First-principles data

Calculations on a vacancy of N in beta-Si3N4 [P63/m] (on the N site with 3 Si neighbours at a mean 1.73 Å, net spin 0 μB at charge +1 and 1 μB at charge 0) with HISS (remark: from an extrapolated curve; such barriers missed their lab check, and real ones can be far lower) yield a classical capture barrier from the configuration-coordinate curves (electron capture at charge +1) of 0.83 eV.
Calculations on the surface dissociation step N2(ad) → 2 N(ad) on ruthenium(0001) with a pre-existing oxygen coverage of 11.8 atoms per nm² (1.02 nm² cell) with r2SCAN+rVV10//rev-vdW-DF2 (remark: the same calculation in rev-vdW-DF2 missed its lab check on clean surfaces' barriers) yield an activation barrier from the adsorbed reactant of 3.21 eV, a reverse activation barrier from the separately adsorbed products of 2.21 eV, an energy of the transition state relative to the gas-phase reactant of 2.80 eV and an energy of the transition state less that on the clean surface, both relative to the gas of 2.19 eV.
Calculations on gaseous Zr(OiPr)4 (name: tetraisopropoxozirconium) with ωB97M-V//ωB97X-D3(BJ) (remark: not checked against measurements) yield a vertical ionization energy of 9.34 eV and an adiabatic ionization energy of 8.61 eV.
With transition-state theory on HSE06-D3(BJ)//r2SCAN+rVV10, we obtain for the reaction O-H* + TiCl4 → O-TiCl3* + HCl at a full inhibitor layer of acetic acid (bound by AcOH + OH* → C2H3O2* + H2O; 4.1 per nm²), less one molecule per cell, on a-TiO2 (4.1 OH/nm²) (1.46 nm² cell, gas at 10 Pa) (remark: not checked against measurements; one patch of a glass that a learned potential made; with estimated vibrations) a log10 of the net rate per site in s⁻¹, ignoring competing reactions (150 °C) of 4.3, a log10 of the net rate per site in s⁻¹, ignoring competing reactions (250 °C) of 4.2 and a log10 of the net rate per site in s⁻¹, ignoring competing reactions (350 °C) of 4.1.
With RPBE on rescaled r2SCAN geometries, we obtain for a free-standing 0.91 nm thick (010) film of TiSi [Pnma] (5 atomic layers) a density of states at the Fermi level of 0.342 states/(eV atom).
Calculations on an O atom (bonded to 4 In; 3.29 Å from the defect) at an O vacancy holding two H (charge +2; as one H on metal and a hydroxyl; the missing O was bonded to 3 In; nearest metals In at 1.8 Å, In at 2.3 Å, In at 2.3 Å, In at 3.2 Å and In at 3.6 Å) in non-crystalline In–Ga–Zn oxide with [In]:[Ga]:[Zn] = 10:1:1 with r2SCAN (remark: such values missed their lab check; a learned potential made the glass) yield a quadrupole coupling C_Q of ¹⁷O of 2.70 MHz and a field-gradient asymmetry η of 0.50.
With PBE0-D3(BJ), we obtain for the gas-phase reaction GeH2(NH3) → GeH2 + NH3 (remark: not checked against measurements) a bond dissociation enthalpy at 298 K of 99.4 kJ/mol and a reaction entropy at 298 K and 1 bar of 129 J/(mol K).
Calculations on the chlorine–lithium complex (Cl_{O}–Li_{Ga}) in beta-gallia (in its lowest form at each charge) with HSE06 (remark: not checked against measurements) yield a relaxation volume (charge 0) of 9.2 Å³.
With transition-state theory on r2SCAN+rVV10, we obtain for SiH3Cl adsorbed on amorphous Al2O3 with 7.2 OH per nm² (1.11 nm² cell) (remark: not checked against measurements; includes a surface proton's move; one patch of a glass that a learned potential made; the slab has a lower form) a Arrhenius activation energy of molecular desorption (250 °C) of 0.91 eV, a log10 of the prefactor of molecular desorption in s⁻¹ (250 °C) of 17.0, a log10 of the rate constant of molecular desorption in s⁻¹ (150 °C) of 6.2, a log10 of the rate constant of molecular desorption in s⁻¹ (250 °C) of 8.3, a log10 of the rate constant of molecular desorption in s⁻¹ (350 °C) of 9.6 and a log10 of the rate constant of molecular desorption in s⁻¹ (450 °C) of 10.6.
Calculations on a Cl atom (bonded to Ta of the surface) of reacted HCl (split into Cl (on Ta) and H (on Ta)) on bare cubic TaN(100), distorted (coverage 0.65 per nm²) with r2SCAN ΔSCF on r2SCAN+rVV10 geometries (remark: not checked against measurements; the thin slab distorts; the surface is metastable, as it has a lower form; the slab is probably too thin, so it may be 0.4 eV off; other products may be lower) yield a core-level Cl 2p3/2 binding-energy shift (relative to Cl bonded to H in gaseous HCl, after adding the adsorbate-free surface's work function) of -5.68 eV, an initial-state part of the Cl 2p3/2 shift (relative to Cl bonded to H in gaseous HCl, after adding the adsorbate-free surface's work function) of -2.07 eV and a final-state (screening) part of the Cl 2p3/2 shift (relative to Cl bonded to H in gaseous HCl, after adding the adsorbate-free surface's work function) of -3.61 eV.
Calculations on the gas-phase dissociation AlH2(tBu) → AlH2 + tBu with PBE0-D3(BJ)//ωB97X-D3(BJ) (remark: not checked against measurements) yield a bond dissociation energy at 0 K of 2.68 eV.
With CCSD(T)//ωB97X-D3(BJ), we obtain for the gas-phase electron-impact dissociative ionization e + SbO(OH)2 → SbO(OH)⁺ + OH + 2e (remark: not checked against measurements) a thermochemical threshold energy at 0 K of 11.67 eV.